Computed values

[DD-PBE0 on HSE06 geometries] ordered Hf0.5Zr0.5O2 (#7), Al-Si pair (Al_Zr–Si_Hf), polar orthorhombic phase, Hf and Zr in alternate (001) planes, charge 0, spin 1/2, about C1 symmetry, nucleus: Hf with 7 O at 2.09 to 2.25 Å, 3.66 Å from the atom with the most spin (remark: a lower, rearranged state exists): Voronoi spin population of the atom = -0.001 electrons
[rev-vdW-DF2//r2SCAN+rVV10] AlMe2(OiPr) adsorbed on α-cristobalite SiO2(101) with 4.9 F per nm², molecular adsorption, coverage 0.61 nm⁻² (remark: not checked against measurements; counts from the monomer, though the vapour can be largely dimers): adsorption energy, defined as E(adsorbate/surface) − E(surface) − E(free adsorbate) = -1.09 eV
[r2SCAN on r2SCAN+rVV10 geometries] amorphous-phase Al2O3, one triplet O2 molecule, most stable site in a single supercell, center 2.23 Å from the nearest unperturbed host atom, shortest guest–host distance d(O–O) = 2.41 Å (remark: not checked against measurements; a learned potential made the glass; the search can miss sites where the gas takes an electron or reacts): solution energy (relative to the free gas, negative if bound) = 0.84 eV
[HSE06] monoclinic ZrO2 (P21/c), Cl on O's site next to Y on Zr's site, charge -1, spin 1/2, on the O site with 3 Zr at a mean 2.09 Å, about C1 symmetry, nucleus: Zr with 7 O at 2.06 to 2.29 Å, 3.11 Å from the atom with the most spin (remark: hardly checked against measurements for such a metal; much of the isotropic part may be the PAW potential's error; the isotropic part is numerically unsure by about 3 MHz; the orbital term is left out, and may be large; the isotropic part lacks core polarization): zirconium-91 principal hyperfine coupling (smallest in magnitude) = 17.8 MHz, intermediate-magnitude principal value of the ⁹¹Zr hyperfine tensor = 34.9 MHz, largest-magnitude principal value of the ⁹¹Zr hyperfine tensor = 42.5 MHz
[DD-r2SCAN] GaN, S-H pair (S_N–H_i), M_tot = 1 μ_B at q = +1, M_tot = 0 μ_B at q = 0, metastable state at q = +1 (remark: one charge is never the lowest (negative U); the pair isn't bound at some charges; such values missed their lab check): reorganization energy in charge state +1, from the optimized geometry of charge state 0 = 0.82 eV, mean number of phonons emitted (Huang–Rhys factor) on relaxing in charge state +1 from the charge 0 geometry = 19, effective vibrational energy ħΩ of the charge +1 state along the +1/0 configuration coordinate = 39 meV, reorganization energy in charge state 0, from the optimized geometry of charge state +1 = 1.14 eV, mean number of phonons emitted (Huang–Rhys factor) on relaxing in charge state 0 from the charge +1 geometry = 21, effective vibrational energy ħΩ of the charge 0 state along the +1/0 configuration coordinate = 51 meV
[PBEsol] RuAl (#221), B atoms randomly occupying interstitial sites, defect-to-lattice-site ratio 2.8:100: typical B–B NN distance = 4.88 Å, typical separation of B from its nearest Al neighbour = 1.98 Å, typical separation of B from its nearest Ru neighbour = 2.04 Å, typical Al–Al NN distance = 2.94 Å, typical separation of Al from its nearest Ru neighbour = 2.56 Å, typical Ru–Ru NN distance = 2.93 Å
[PBEsol on rescaled r2SCAN geometries] one additional H atom incorporated in an amorphous Ti42C17N41 matrix, in one cell, at the highest saddle of the easiest endless path, with nearby atoms C 1.43, C 1.52, Ti 1.87, Ti 1.95 Å away, without zero-point energy (remark: not checked against measurements; for H in metallic glasses such barriers are mostly above the measured ones; a learned potential made the glass): activation energy for permeation per atom relative to H2 gas = 0.89 eV, Ea for diffusion = 1.46 eV
[RPBE at r2SCAN's lattice] ZnTe, H-H pair (H_i–H_i), charge 0, nearly D2d symmetry, local vibrational mode: the 2nd highest of 4, mainly a rattling of the whole H2 molecule, 2-fold degenerate: harmonic vibrational frequency (64-site supercell, single k-point) = 561 1/cm
[B3LYP-D4/C-PCM] first intermediate of Si-N bond cleavage by H3PO4 in the silicon nitride cluster model SiF3-N(SiH3)2 in water, no further explicit waters, etchant at 1 mol/L, associative path; at this point: adduct: Si–N(leaving group) distance = 1.720 Å, new Si–O bond length = 1.879 Å, angle between the newly formed bond and the leaving-group bond = 90 deg
[HSE06] cubic Y2O3, Ge-Zr pair (Ge_Y–Zr_Y), lowest-energy configuration for each charge state (remark: not checked against measurements): lowest eigenvalue of the elastic dipole tensor in charge state 0 (positive for lattice expansion) = -7.3 eV, intermediate eigenvalue of the elastic dipole tensor in charge state 0 (positive for lattice expansion) = -1.1 eV, elastic dipole tensor, max. principal value (q = 0, > 0 for expansion) = -0.1 eV
[r2SCAN] cubic Sc2O3 (#206), F-Zr pair (F_O–Zr_Sc), net charge -2, at the Sc lattice position having 6 O atoms 2.08 to 2.16 Å away (remark: such values missed their lab check, which had only other elements): initial-state shift in Sc 2p core-electron binding energy (ΔCEBE) from its perfect-crystal value, for a single atom 4.4 Å from the defect center = -0.60 eV, initial-state shift in Sc 2p core-electron binding energy (ΔCEBE) from its perfect-crystal value, for a single atom 4.5 Å from the defect center = -0.89 eV, initial-state shift in Sc 2p core-electron binding energy (ΔCEBE) from its perfect-crystal value, for a single atom 4.6 Å from the defect center = -0.99 eV
[HSE06] O-vacancy defect close to the Al2O3 (amorphous)/ZnO(11-20) heterointerface, z = 0.5 Å into a-Al2O3 (z = 0 at interface 1), bonding neighbors: 2 Al, 1 Zn (remark: one site in one model): M_tot (spin) for charge state 0 = 0.00 μ_B, shortest interatomic distance across the vacant site, Al-Zn, for charge state q = 0 = 2.68 Å
[HSE06] normally bonded Si-Si pair near the interface between SiO2 and the (001) face of Si0.75Ge0.25 constrained to the Si in-plane lattice parameter, 1.6 Å into the Si0.75Ge0.25 from interface 1, total charge 0, reaction: Si-Si + H2S → Si-SH + H-Si (remark: one path at one site in one model; an end point may not be fully relaxed; the reactants have a lower arrangement; not checked against measurements): energy change from the isolated neutral site and gaseous H2S to the initial state = 1.03 eV
[r2SCAN] amorphous ternary oxide containing indium and gallium in a mole ratio of 3 to 1, O atom (bonded to 3 In; 3.95 Å from the defect) at interstitial H (charge -1; as a hydroxyl; nearest metals In at 2.4 Å, In at 2.6 Å, In at 2.8 Å, In at 2.8 Å and In at 3.5 Å) (remark: such values missed their lab check; a learned potential made the glass; it may ionize in a larger cell; metals trap two of the electrons, and in HSE06 such forms are almost never as stable as charge +1; includes a lasting rearrangement of the glass): ¹⁷O QCC (C_Q) = 3.96 MHz, η (EFG) = 0.13
[ωB97M-V/SMD//B3LYP-D4] H2O cleavage of the Si–O bond of SiF2–O within the ring SiF2O(SiH2O), a strained SiO2 model cluster, with H3PO4 assistance in aqueous solution, 3 additional explicit water molecules, 1 M etchant, associative mechanism (remark: this method missed its lab check): relative Gibbs energy of the pre-reactive complex (25 °C, separated reactants as zero) = 29.7 kJ/mol, Gibbs energy of the addition intermediate at 25 °C measured from the isolated reactants = -26.9 kJ/mol, Gibbs free energy of the product complex relative to the separated reactants at 25 °C = -104.6 kJ/mol
[ωB97X-D3(BJ)] the gas-phase oxidative addition Ni(CO)3 + HF → NiHF(CO)3: entropy of activation at 298 K with respect to the free reactants (singlet channel, 1 bar standard state) = -122.3 J/(mol K), ΔZPE‡ (singlet, relative to separated reactants) = -3.0 kJ/mol
[optB88-vdW//rev-vdW-DF2] SiH2I on Si-terminated Mo3Si(110) with a preadsorbed CO density of 3.0 × 10¹⁴ cm⁻², supercell area of 1.35 nm² (remark: the same calculation in rev-vdW-DF2 missed its lab check on clean surfaces; an adsorbed state may be short-lived): formation energy w.r.t. SiH4(g) + HI(g) + H2(g) = -2.01 eV
[optB88-vdW//rev-vdW-DF2] MoO2Br2 adsorbed on Mo(321) precovered with 12.6 NH per nm², 1.11 nm² cell (remark: the same calculation in rev-vdW-DF2 missed its lab check on clean surfaces; it may split as it lands; a ligand has nearly left the adsorbed molecule; an adsorbed state may be short-lived): adsorption energy difference from the bare surface (positive if weaker) = 2.70 eV
[HSE06 ΔSCF on r2SCAN geometries] amorphous multicomponent oxide with In, Ga and Zn cations in a mole ratio of 1:1:2, Zn atom (with a share of the trapped electrons; neighbours O at 1.94, 2.05 and 2.23 Å; nearest metal In at 2.68 Å; 1.95 Å from the defect) at an O vacancy with one H 4.8 Å away (charge -1; as H on metal; the missing O was bonded to 1 In and 2 Zn; the metals nearest to the vacant site are In at 1.4 Å, Zn at 2.0 Å, Zn at 2.5 Å, Zn at 3.1 Å and Zn at 3.3 Å) (remark: not checked against measurements; a learned potential made the glass; metals trap two of the electrons, and in HSE06 such forms are almost never as stable as charge +1; without the cell's charged background, about 0.2 eV higher per unit of positive charge): Zn 2p core-level binding energy shift relative to the Zn average in the defect-free film = 0.05 eV
[PBE0-D3(BJ)/SMD//B3LYP-D4] the aqueous oxidation of the Si-Si bond of SiF3-SiH2SiH3 (a cluster model of silicon) by H2O2, 3 further explicit waters, etchant at 1 mol/L, multistep oxidation (remark: this method missed its lab check): relative Gibbs energy of the pre-reactive complex (25 °C, separated reactants as zero) = 31.6 kJ/mol, Gibbs energy of activation Δ‡G for TS1 measured from the isolated reactants (formation of the Si-O bond, 25 °C) = 32.5 kJ/mol, Gibbs free energy of the first intermediate (adduct) relative to the separated reactants at 25 °C = 27.9 kJ/mol, ΔG of the second intermediate vs. separated reactants (adduct, 25 °C) = 27.4 kJ/mol, relative Gibbs free energy G_rel of TS3 versus separated reactants, Si-O formation, Si-Si and O-O bond breaking and H transfer, 25 °C = 45.1 kJ/mol, Gibbs free energy of the product complex relative to the separated reactants at 25 °C = -492.2 kJ/mol
[r2SCAN-D4//ωB97X-D3(BJ)] pre-reactive complex for the protonolysis reaction Ga(C2H5)2(CH3O) + CH3OH → Ga(C2H5)(CH3O)2 + C2H6 in the gas phase, multiplicity: singlet (remark: not checked against measurements): H(298 K) − ΣH(free reactants, 298 K) = -61.1 kJ/mol
[HSE06] Si, S-Zn pair (S_Si–Zn_Si), lowest-energy configuration for each charge state: charge-state transition level (+/0) referenced to the VBM = 0.04 eV, dε(+1/0)/dP, referenced to the VBM = -6 meV/GPa, rate of change with pressure of EC − ET for the (+1/0) level = -11 meV/GPa
[rev-vdW-DF2 on r2SCAN+rVV10 geometries] Cl/graphene (one Cl atom, pristine free-standing sheet), at its landing site (remark: the spin state depends on the k-mesh): total magnetic moment = 0.65 μ_B
[r2SCAN+rVV10] three-coordinated Ge defect (2 × Ge, 1 × O neighbors) near the interface of Ge(001) with GeO2, 0.9 Å into the Ge from interface 1, total charge 0, reaction: Ge• + HF → Ge-F + H (remark: one path at one site in one model; an end point may not be fully relaxed; the path dips below its end; not checked against measurements): ΔEFS vs. DB⁰ + HF(g) = 1.08 eV
[r2SCAN on HSE06 geometries] 4H-SiC, Ga-vacancy pair (Ga_Si–V_C), 4H polytype, charge 0, spin 1/2, on the hexagonal site of Si and the quasi-cubic site of C, about Cs symmetry, nucleus: C with 4 Si at 1.87 to 1.89 Å, 1.87 Å from the atom with the most spin, mean of 2 alike: Voronoi spin population of the atom = 0.039 electrons
[harmonic transition-state theory on r2SCAN+rVV10//rev-vdW-DF2] AlH2(CH3)* dissociating to AlH(CH3)* + H* on Al/Cu-terminated θ-CuAl2(101) (remark: the same calculation in rev-vdW-DF2 missed its lab check on barriers): log10(k1/s⁻¹), forward step, T = 200 °C = 12.0, log10(k1/s⁻¹), forward step, T = 300 °C = 12.2, log10(k1/s⁻¹), forward step, T = 400 °C = 12.3, lg(k_rev/s⁻¹) at 300 °C, site-normalised, unit coverages = 9.3, common logarithm of the reaction probability per molecule striking the surface from the gas at 300 °C = 0.0
[HSE06 on r2SCAN geometries] amorphous ternary oxide containing indium and zinc in a mole ratio of 2 to 1, In atom (bonded to 5 O; 3.95 Å from the defect) at interstitial H (charge -1; as H on metal; nearest metals Zn at 1.7 Å, In at 2.1 Å, In at 2.2 Å, In at 3.0 Å and In at 3.0 Å) (remark: such values missed their lab check, which had only other elements; a learned potential made the glass; usually not the lowest form at this charge; the sign means little, as η is near 1): nuclear quadrupole interaction constant C_Q(¹¹⁵In) = -248 MHz
[rev-vdW-DF2] surface reaction CHOH_ads → CH_ads + OH_ads over Rh(100) (remark: this method missed its lab check): activation barrier relative to the adsorbed reactant = 0.44 eV
[r2SCAN] GaAs, B replacing As, -2 charge state, Td symmetry: ⟨d(B–Ga)⟩ (defect B, 4 neighbors, 64-site cell, 1 k-point) = 2.088 Å, total spin magnetic moment = 0 μ_B
[HSE06 on r2SCAN geometries] bulk InSb (F-43m) in which 3.12% of the indium sites are occupied by silicon (impurity density 4.5×10²⁰ cm⁻³), periodically repeated neutral impurity, at the pure host's r2SCAN+rVV10 lattice constants, SOC not included (remark: this method missed its lab check): computed bandgap shift upon doping, measured between the host-like band edges = -0.132 eV
[PBEsol] O solute at the Σ9 (221)[1-10] STGB in fcc Ir, 1.13 solutes per nm² of boundary (remark: the same calculation in r2SCAN missed its lab check): impurity segregation energy at its preferred segregation site, relative to its preferred site in bulk iridium (negative if bound) = -0.98 eV
[LAK with a full core hole on r2SCAN geometries] amorphous In-Ga-Zn oxide (In:Ga:Zn = 2:1:2), O atom (neighbours Ga at 1.86 Å (which has 5 O), Zn at 1.89 Å (5 O), Zn at 1.90 Å (4 O); 3.94 Å from the defect) at an O vacancy (charge +2; the missing O was bonded to 3 In and 1 Zn; nearest metals Zn at 2.0 Å, In at 2.2 Å, In at 2.6 Å, Zn at 2.8 Å and In at 3.2 Å), 1 eV broadening, energy scale calibrated to ZnO's measured peak (remark: such values missed their lab check; a learned potential made the glass): energy position of peak 5 of 6 in the O K-edge X-ray absorption near-edge structure = 543.3 eV, energy position of peak 6 of 6 in the O K-edge X-ray absorption near-edge structure = 547.1 eV